Crystal & Space group & Functional & Phonon-limited in-plane resistivity ρ$_{ab}$ at 300 K [uOhm cm] & ρ$_{ph}$(300 K) along c [uOhm cm] & Electron-phonon mass enhancement parameter λ & Mean free path of electrons at 300 K [nm] \\
\hline
Zr3AgZn2 & P4mm & DFT-r2SCAN & 40.30 & 59.55 & 0.384 & 5.862 \\